First-principles data

r²SCAN+rVV10 gives RbSn4S8 (C2/m) a 4p orbital population per Rb atom (occupied states) of 6.0, an occupied Rb 4p band centre relative to E_F of -11.91 eV, a 5s orbital population per Sn atom (occupied states) of 1.3, an occupied Sn 5s band centre relative to E_F of -9.02 eV, a 5p orbital population per Sn atom (occupied states) of 1.9 and a 3p orbital population per S atom (occupied states) of 4.6.
r²SCAN+rVV10 gives CaCd2Cl6 (R3) a 4d orbital population per Cd atom (occupied states) of 10, an occupied Cd 4d band center relative to the valence band maximum of -6.38 eV, a 3p orbital population per Cl atom (occupied states) of 5.7 and an occupied Cl 3p band center relative to the valence band maximum of -1.19 eV.
r²SCAN+rVV10 predicts that Y2SnS4 (C2/m) has a 4d orbital population per Y atom (occupied states) of 1.7, a 5s orbital population per Sn atom (occupied states) of 1.9, an occupied Sn 5s band center relative to the valence band maximum of -5.42 eV, a 5p orbital population per Sn atom (occupied states) of 1.5, a 3p orbital population per S atom (occupied states) of 4.7 and an occupied S 3p band center relative to the valence band maximum of -2.84 eV.
r²SCAN+U gives AuIn2PuO8 (C2/m) a 6d orbital population per Pu atom (occupied states) of 1.6, an occupied Pu 6d band center relative to the valence band maximum of -4.29 eV, a 5f orbital population per Pu atom (occupied states) of 4.7, an occupied Pu 5f band center relative to the valence band maximum of -2.66 eV, a 2p orbital population per O atom (occupied states) of 4.7 and an occupied O 2p band center relative to the valence band maximum of -2.87 eV.
r2SCAN gives MgZnSnO4 (Imma) a 3d orbital population per Zn atom (occupied states) of 10, an occupied Zn 3d band center relative to the valence band maximum of -3.87 eV, a 5s orbital population per Sn atom (occupied states) of 0.7, an occupied Sn 5s band center relative to the valence band maximum of -6.10 eV, a 5p orbital population per Sn atom (occupied states) of 0.9 and an occupied Sn 5p band center relative to the valence band maximum of -3.60 eV.
r²SCAN+U gives K2Fe(AsO4)2 (P-3) a 4p orbital population per As atom (occupied states) of 1.2, an occupied As 4p band center relative to the valence band maximum of -4.38 eV, a 2p orbital population per O atom (occupied states) of 5.0 and an occupied O 2p band center relative to the valence band maximum of -2.19 eV.
r2SCAN predicts that Ir2Zn3Ga (C2/c) has a 4p orbital population per Ga atom (occupied states) of 2.5 and an occupied Ga 4p band centre relative to E_F of -3.92 eV.
r²SCAN+rVV10 gives La4SBr5 (C2/m) a 4p orbital population per Br atom (occupied states) of 5.3 and an occupied Br 4p band centre relative to E_F of -5.46 eV.
r2SCAN predicts that Sc5Ni4Al (P4/mmm) has a 3d orbital population per Sc atom (occupied states) of 1.9, an occupied Sc 3d band centre relative to E_F of -2.13 eV, a 3d orbital population per Ni atom (occupied states) of 8.9, an occupied Ni 3d band centre relative to E_F of -2.09 eV, a 3p orbital population per Al atom (occupied states) of 2.5 and an occupied Al 3p band centre relative to E_F of -2.47 eV.
r2SCAN gives Sr2Cu2US5 (C2/m) a 3d orbital population per Cu atom (occupied states) of 9.7, an occupied Cu 3d band center relative to the valence band maximum of -2.30 eV, a 6d orbital population per U atom (occupied states) of 2.5, a 5f orbital population per U atom (occupied states) of 3.0, an occupied U 5f band center relative to the valence band maximum of -0.75 eV and a 3p orbital population per S atom (occupied states) of 4.9.
r2SCAN predicts that Mg2CoGa (P63/mmc) has a 3d orbital population per Co atom (occupied states) of 8.1, an occupied Co 3d band centre relative to E_F of -1.46 eV, a 4s orbital population per Ga atom (occupied states) of 1.5, an occupied Ga 4s band centre relative to E_F of -6.51 eV, a 4p orbital population per Ga atom (occupied states) of 3.1 and an occupied Ga 4p band centre relative to E_F of -2.70 eV.
r²SCAN+rVV10 predicts that AsPO4 (P21/m) has a 4s orbital population per As atom (occupied states) of 1.6, an occupied As 4s band center relative to the valence band maximum of -6.94 eV, a 4p orbital population per As atom (occupied states) of 1.6, an occupied As 4p band center relative to the valence band maximum of -4.73 eV, a 3p orbital population per P atom (occupied states) of 1.1 and an occupied P 3p band center relative to the valence band maximum of -5.61 eV.
r2SCAN predicts that LaY3B24 (Cmmm) has a 2p orbital population per B atom (occupied states) of 2.5 and an occupied B 2p band centre relative to E_F of -6.14 eV.
r2SCAN predicts that NbNi9As2 (P4/mmm) has a 4p orbital population per As atom (occupied states) of 3.8 and an occupied As 4p band centre relative to E_F of -5.68 eV.
r²SCAN+rVV10 gives Tl2PbZrS4 (C2/c) a 6s orbital population per Tl atom (occupied states) of 1.9, an occupied Tl 6s band center relative to the valence band maximum of -4.66 eV, a 6p orbital population per Tl atom (occupied states) of 0.9, a 6s orbital population per Pb atom (occupied states) of 1.9, an occupied Pb 6s band center relative to the valence band maximum of -7.11 eV and a 6p orbital population per Pb atom (occupied states) of 1.5.
r2SCAN predicts that PdAuSn6 (C2/m) has a 5p orbital population per Sn atom (occupied states) of 2.5 and an occupied Sn 5p band centre relative to E_F of -2.73 eV.
r²SCAN+rVV10 gives NaLaSe4 (P4/nbm) a 5d orbital population per La atom (occupied states) of 1.9, a 4f orbital population per La atom (occupied states) of 0.2, an occupied La 4f band center relative to the valence band maximum of -1.79 eV, a 4p orbital population per Se atom (occupied states) of 4.4 and an occupied Se 4p band center relative to the valence band maximum of -2.88 eV.
r2SCAN predicts that Cs3LiP2O7 (C2221) has a 5p orbital population per Cs atom (occupied states) of 5.9, an occupied Cs 5p band center relative to the valence band maximum of -6.63 eV, a 3p orbital population per P atom (occupied states) of 1.1, an occupied P 3p band center relative to the valence band maximum of -4.76 eV, a 2p orbital population per O atom (occupied states) of 5.1 and an occupied O 2p band center relative to the valence band maximum of -2.32 eV.
r2SCAN gives Ba2ZnSn2 (C2/m) a 5p orbital population per Sn atom (occupied states) of 3.8 and an occupied Sn 5p band centre relative to E_F of -1.95 eV.
r²SCAN+U gives Ba2CoRuO6 (C2/m) a 2p orbital population per O atom (occupied states) of 5.1 and an occupied O 2p band center relative to the valence band maximum of -2.96 eV.
r2SCAN gives Ca2PdPt3Sb4 (P-4m2) a 5p orbital population per Sb atom (occupied states) of 3.6 and an occupied Sb 5p band centre relative to E_F of -3.88 eV.
r²SCAN+rVV10 predicts that C17H15ClN2O5 (P-1) has a 2p orbital population per N atom (occupied states) of 2.6, an occupied N 2p band center relative to the valence band maximum of -5.53 eV, a 3p orbital population per Cl atom (occupied states) of 5.1 and an occupied Cl 3p band center relative to the valence band maximum of -3.46 eV.
r2SCAN predicts that Rh5Ir (P4/mmm) has a 4d orbital population per Rh atom (occupied states) of 8.1, an occupied Rh 4d band centre relative to E_F of -3.17 eV, a 5d orbital population per Ir atom (occupied states) of 7.8 and an occupied Ir 5d band centre relative to E_F of -3.84 eV.
r2SCAN gives RuSiP3O11 (R-3c) a 4d orbital population per Ru atom (occupied states) of 6.2, an occupied Ru 4d band center relative to the valence band maximum of -2.28 eV, a 3p orbital population per Si atom (occupied states) of 0.8, an occupied Si 3p band center relative to the valence band maximum of -8.64 eV, a 3p orbital population per P atom (occupied states) of 1.0 and an occupied P 3p band center relative to the valence band maximum of -7.85 eV.
r2SCAN gives ordered Mg0.2Zn0.8Se (P3m1) a 3d orbital population per Zn atom (occupied states) of 10, an occupied Zn 3d band center relative to the valence band maximum of -6.33 eV, a 4p orbital population per Se atom (occupied states) of 5.2 and an occupied Se 4p band center relative to the valence band maximum of -2.31 eV.
r²SCAN+U gives copper(II) gallate (CuGa2O4) (P4122) a 3d orbital population per Cu atom (occupied states) of 9.2, an occupied Cu 3d band center relative to the valence band maximum of -3.35 eV, a 4s orbital population per Ga atom (occupied states) of 0.5, an occupied Ga 4s band center relative to the valence band maximum of -6.36 eV, a 4p orbital population per Ga atom (occupied states) of 0.7 and an occupied Ga 4p band center relative to the valence band maximum of -4.33 eV.
r2SCAN gives PtAu14In (Amm2) a 5d orbital population per Pt atom (occupied states) of 9.2, an occupied Pt 5d band centre relative to E_F of -2.77 eV, a 5d orbital population per Au atom (occupied states) of 9.8, an occupied Au 5d band centre relative to E_F of -4.42 eV, a 5s orbital population per In atom (occupied states) of 1.3 and an occupied In 5s band centre relative to E_F of -6.35 eV.
r²SCAN+rVV10 predicts that Cs2TlCl3 (R-3c) has a 5p orbital population per Cs atom (occupied states) of 6.0, an occupied Cs 5p band center relative to the valence band maximum of -7.00 eV, a 6s orbital population per Tl atom (occupied states) of 1.9, an occupied Tl 6s band center relative to the valence band maximum of -3.57 eV, a 6p orbital population per Tl atom (occupied states) of 0.7 and a 3p orbital population per Cl atom (occupied states) of 5.7.
r2SCAN gives PdGaCrO6 (P42nm) a 3d orbital population per Cr atom (occupied states) of 3.9, an occupied Cr 3d band center relative to the valence band maximum of -3.52 eV, a 2p orbital population per O atom (occupied states) of 4.8 and an occupied O 2p band center relative to the valence band maximum of -3.29 eV.
r2SCAN gives PtAuZn2 (Cmmm) a 5d orbital population per Pt atom (occupied states) of 9.3, an occupied Pt 5d band centre relative to E_F of -3.62 eV, a 5d orbital population per Au atom (occupied states) of 9.7, an occupied Au 5d band centre relative to E_F of -5.49 eV, a 3d orbital population per Zn atom (occupied states) of 10 and an occupied Zn 3d band centre relative to E_F of -7.86 eV.
r2SCAN predicts that Sc2RuPdC (P4/mmm) has a 2p orbital population per C atom (occupied states) of 3.3 and an occupied C 2p band centre relative to E_F of -3.89 eV.
r2SCAN predicts that Ca5Cu (P4/mmm) has a 3d orbital population per Cu atom (occupied states) of 9.9 and an occupied Cu 3d band centre relative to E_F of -2.74 eV.